compound; system; functional; remark; result
polar orthorhombic (Pca21) HfO2 with Ca on 6.25% of the cation sites and compensating vacancies on 3.12% of the O sites; stress-free, one quasi-random Hf30Ca2O62 cell; PBEsol; -; "direction-averaged clamped-strain static permittivity 22.0; static dielectric constant along the long a axis at fixed strain 19.9; b-axis static k value at fixed strain 23.1; static dielectric constant along the polar c axis at fixed strain 23.0"
Al-doped m-HfO2 (space group P21/c), 6.25 cat.% Al, with 1.56% compensating and 3.12% uncompensated vacancies on the O sites; fully relaxed, single Hf30Al2O61 SQS; PBEsol; not checked against measurements; "direction-averaged clamped-strain static permittivity 18.0; average ion-clamped dielectric constant ε_∞ 5.23; smallest eigenvalue of the static ε_r tensor at zero strain change 15.0; intermediate principal static κ at fixed strain 18.5; largest eigenvalue of the static dielectric tensor at fixed strain 20.5"
perovskite-phase BaTiO3; (001) film at -1% biaxial strain, space group Cm, pseudocubic axes a ≤ b, single domain at 0 K and fixed strain; PBEsol; "the same calculation in r2SCAN+rVV10 missed its lab check; functionals give different space groups; the cell is polar, so this may be a frozen ferroelectric's response"; "mean static relative permittivity 107; total (electronic + ionic) out-of-plane dielectric constant 32.1; static κ along the a axis 143; static relative permittivity along the b axis 145; static permittivity ε_c 32.0"
monoclinic (P21/c) Hf0.5Zr0.5O2 with La on 3.12% of the cation sites, Al on 3.12% of the cation sites and compensating vacancies on 1.56% of the O sites; stress-free, one quasi-random Hf15Zr15LaAlO63 cell; PBEsol; -; "direction-averaged clamped-strain static permittivity 20.0; smallest eigenvalue of the static ε_r tensor at zero strain change 16.9; intermediate principal static κ at fixed strain 21.1; largest eigenvalue of the static dielectric tensor at fixed strain 22.1"
perovskite SrTiO3 with 1 Ba for Sr in 4 formula units; (110) film at +2% biaxial strain, space group Pm, pseudocubic axes a ≤ b, single domain at 0 K and fixed strain; LDA; "the same calculation in r2SCAN+rVV10 missed its lab check; a very soft mode makes the permittivity uncertain normal to the film; for one orientation of the dopants; the cell is polar, so this may be a frozen ferroelectric's response; omits the quantum motion that keeps real SrTiO3 non-polar"; "mean static relative permittivity 165; total (electronic + ionic) out-of-plane dielectric constant 178; static κ along the a axis 213; static relative permittivity along the b axis 213; static permittivity ε_c 68.9"
tetragonal polymorph of HfO2 (P42/nmc) with cerium replacing 6.25% of the host cations; epitaxially strained to the (111) plane of the polar phase at +1% biaxial strain, in its own lowest-energy orientation, single Hf30Ce2O64 SQS; PBEsol; "the same calculation in r2SCAN+rVV10 missed its lab check; the tetragonal cell is distorted, and is tetragonal only on average"; "direction-averaged clamped-strain static permittivity 36.4; static ε_zz at fixed strain, z along the film normal and the fourfold axis at about 55° to z 35.9; smallest eigenvalue of the static ε_r tensor at zero strain change 20.0; intermediate principal static κ at fixed strain 40.6; largest eigenvalue of the static dielectric tensor at fixed strain 48.6"
rock-salt MgO with 2 Be for Mg in 16 formula units; one quasi-random cell, (111) film at +1% biaxial strain, space group P1, pseudocubic axes a ≤ b ≤ c, single domain at 0 K and fixed strain; LDA; "the same calculation in r2SCAN+rVV10 missed its lab check; r2SCAN+rVV10 misses the rise in permittivity seen in real (Be,Mg)O films"; "mean static relative permittivity 10.0; total (electronic + ionic) out-of-plane dielectric constant 9.80; static κ along the a axis 9.75; static relative permittivity along the b axis 9.79; static permittivity ε_c 10.6"
polar orthorhombic (Pca21) ZrO2 with Ge on 6.25% of the cation sites; (001) film at -2% biaxial strain, one quasi-random Zr30Ge2O64 cell; LDA; not checked against measurements; "direction-averaged clamped-strain static permittivity 24.2; static relative permittivity ε_r along the film normal at constant strain 28.6; average ion-clamped dielectric constant ε_∞ 5.46; static dielectric constant along the long a axis at fixed strain 19.4; b-axis static k value at fixed strain 24.8; static dielectric constant along the polar c axis at fixed strain 28.6"
Pca2_1 HfO2:Si with 3.12% Si on the cation sublattice and 1.56% uncompensated O vacancies on the O sublattice; fully relaxed, single Hf31SiO63 SQS; r2SCAN; not checked against measurements; "direction-averaged clamped-strain static permittivity 22.4; average ion-clamped dielectric constant ε_∞ 4.84; static dielectric constant along the long a axis at fixed strain 19.5; b-axis static k value at fixed strain 24.9; static dielectric constant along the polar c axis at fixed strain 22.7"
monoclinic (P21/c) Hf0.5Zr0.5O2 with S on 3.12% of the anion sites; fully relaxed, single Hf16Zr16O62S2 SQS; PBEsol; -; "direction-averaged clamped-strain static permittivity 20.7; smallest eigenvalue of the static ε_r tensor at zero strain change 16.9; intermediate principal static κ at fixed strain 21.6; largest eigenvalue of the static dielectric tensor at fixed strain 23.7"
polar orthorhombic (Pca21) HfO2 with Gd on 6.25% of the cation sites and compensating vacancies on 1.56% of the O sites; (111)-oriented film at +3% biaxial strain, single Hf30Gd2O63 special quasirandom structure; PBEsol; not checked against measurements; "direction-averaged clamped-strain static permittivity 29.1; static relative permittivity ε_r along the film normal at constant strain 26.9; average ion-clamped dielectric constant ε_∞ 5.05; static dielectric constant along the long a axis at fixed strain 22.0; b-axis static k value at fixed strain 30.8; static dielectric constant along the polar c axis at fixed strain 34.6"
rutile TiO2 with 1 Pb for Ti and 2 Ta for Ti in 8 formula units; lowest arrangement found, stress-free, space group Cm, the ideal rutile cell's axes a ≤ b, single domain at 0 K and fixed strain; r2SCAN+rVV10 with PBEsol's Born charges and ε∞; "this method missed its lab check; the cell is polar, so this may be a frozen ferroelectric's response; undoped rutile TiO2 comes out much too soft"; "mean static relative permittivity 34.7; static κ along the a axis 31.1; static relative permittivity along the b axis 31.1; static permittivity ε_c 42.1"
HfO2 with the monoclinic P21/c structure, Sr acceptors on 3.12% of the cation sublattice, O-site vacancies (1.56%) providing charge compensation; epitaxially strained to the (111) plane of the polar phase at +2% biaxial strain, in its own lowest-energy orientation, single Hf31SrO63 SQS; r2SCAN; not checked against measurements; "direction-averaged clamped-strain static permittivity 18.7; out-of-plane static permittivity at fixed strain, long axis about 55° and twofold axis about 55° from the film normal, with the normal inside the obtuse monoclinic angle 19.9; average ion-clamped dielectric constant ε_∞ 4.63; smallest eigenvalue of the static ε_r tensor at zero strain change 15.6; intermediate principal static κ at fixed strain 20.1; largest eigenvalue of the static dielectric tensor at fixed strain 20.5"
polar orthorhombic (Pca21) ZrO2 with Ga on 3.12% of the cation sites and F on 1.56% of the anion sites; fully relaxed, single Zr31GaO63F SQS; r2SCAN+rVV10; -; "direction-averaged clamped-strain static permittivity 25.1; static dielectric constant along the long a axis at fixed strain 21.4; b-axis static k value at fixed strain 26.5; static dielectric constant along the polar c axis at fixed strain 27.2"
Zr-substituted anatase TiO2 (3 Zr on Ti sites per 8 formula units); single SQS, zero stress, space group P2, ideal anatase axes with a ≤ b, single domain at 0 K and constant strain; r2SCAN+rVV10 with PBEsol's Born charges and ε∞; "this method missed its lab check; a very soft mode makes the permittivity uncertain along one axis; the cell is polar, so this may be a frozen ferroelectric's response"; "mean static relative permittivity 88.0; static κ along the a axis 117; static relative permittivity along the b axis 117; static permittivity ε_c 29.6"
polar orthorhombic (Pca21) ZrO2 with Cd on 6.25% of the cation sites and compensating vacancies on 3.12% of the O sites; stress-free, one quasi-random Zr30Cd2O62 cell; PBEsol; -; "direction-averaged clamped-strain static permittivity 25.8; static dielectric constant along the long a axis at fixed strain 22.6; b-axis static k value at fixed strain 27.2; static dielectric constant along the polar c axis at fixed strain 27.7"